At the DFT-PBEsol level, Mg2O5W [Cmcm, orthorhombic] (remark: doubtful: two programs disagree under PBEsol) shows a shear modulus (Hill average) of 54.23 GPa, a Young's modulus (Hill average) of 142.4 GPa, a Poisson's ratio (Hill average) of 0.313, a longitudinal speed of sound in a polycrystal of 6.074 km/s, a transverse speed of sound in a polycrystal of 3.172 km/s and an elastic Debye temperature of 461.1 K.
At the rVV10 level, AsISrZn [R-3m, rhombohedral] shows a shear modulus (Hill average) of 12.61 GPa, a Young's modulus (Hill average) of 32.75 GPa, an elastic constant C11 of 53.04 GPa, an elastic constant C12 of 19.16 GPa, an elastic constant C13 of 15.14 GPa and an elastic constant C33 of 41.72 GPa.
At the DFT-r2SCAN level, AlN3Y2 [Immm, orthorhombic] (biaxial ε_∥ = +0.8%, (010) plane) (remark: without LO-TO splitting) shows a top optical phonon of 583 cm⁻¹.
At the TPSS level, manganese hexafluorotitanate [Fm-3m, cubic] shows a volume of 15.8 Å³ per atom.
According to DFT-PBEsol, W3Ir [Pm-3n] (remark: without LO-TO splitting) has a top optical phonon of 264 cm⁻¹.
At the PET-OMAD-S (machine-learned potential) level, Al3As3BSb [P3m1, trigonal] shows a shear modulus (Hill average) of 31.17 GPa, a Young's modulus (Hill average) of 81.28 GPa, an elastic constant C11 of 99.44 GPa, an elastic constant C12 of 51.81 GPa, an elastic constant C13 of 41.01 GPa and an elastic constant C33 of 163.0 GPa.
At the rVV10 level, HI2K [C2/c, monoclinic] (remark: without LO-TO splitting) shows a top optical phonon of 808 cm⁻¹.
At the LDA+U level, lithium metavanadate [Cm, monoclinic] (remark: doubtful) shows a mean electron mass of 1.90 electron masses.
At the HSE12s level, IrPt2Zn [Cmmm, orthorhombic] shows a volume of 14.3 Å³ per atom.
According to DFT-r2SCAN, Ga2InSb3 [P6_3mc, hexagonal] (remark: doubtful) has a lattice thermal conductivity along the c axis at 300 K of 9.678 W/(m K).
According to DFT-r2SCAN, Ca3Al3Si2TaO14 [P321] has a volume of 11.9 Å³ per atom.
According to DFT-HSE06, TaNi4Cu [F-43m] has a density of states within about 0.2 eV of the Fermi level of 0.474 states/eV per atom.
According to LDA (VWN), Hf2NbSb [P4/mmm] has a density of states within about 0.2 eV of the Fermi level of 0.637 states/eV per atom and a mean Fermi velocity of 4.263 10⁵ m/s.
According to MS-PBEl, C4HfMoSi2 [P3m1, trigonal] has a volume of 12.4 Å³ per atom.
At the DFT-PBEsol level, C3NNb6 [R3, rhombohedral] shows a bulk modulus of 278 GPa.
According to SevenNet-0 (machine-learned potential), cobalt distannide [I4/mcm, tetragonal] has a lowest optical phonon at the zone centre (negative if imaginary) of 56.47 cm⁻¹.